Cs3Sr2NpSe6 in #12 was studied in r²SCAN+rVV10, where its field gradient Vzz (Sr) equals 2.37 ×10²¹ V/m², its field gradient's asymmetry (Sr) equals 0.24, its quadrupole coupling size (Sr) equals 17.5 MHz and its highest NQR line (Sr) equals 2.90 MHz.

Within r²SCAN+rVV10, K2HgSiS4 in #5 is found to have a field gradient Vzz (Si) of -2.78 ×10²¹ V/m² and a field gradient's asymmetry (Si) of 0.25.

Within DFT-r2SCAN, Mg2Ag5Sn in #139 is found to have a field gradient Vzz (Mg) of 0.47 ×10²¹ V/m², a field gradient's asymmetry (Mg) of 0.02, a quadrupole coupling size (Mg) of 2.27 MHz, a highest NQR line (Mg) of 0.680 MHz, a field gradient Vzz (Sn) of 6.22 ×10²¹ V/m² and a field gradient's asymmetry (Sn) of 0.00.

Within DFT-r2SCAN, ZrNiCd in #63 is found to have a field gradient Vzz (Zr) of 3.13 ×10²¹ V/m², a field gradient's asymmetry (Zr) of 0.12, a quadrupole coupling size (Zr) of 13.3 MHz, a highest NQR line (Zr) of 3.98 MHz, a field gradient Vzz (Ni) of 6.61 ×10²¹ V/m² and a field gradient's asymmetry (Ni) of 0.03.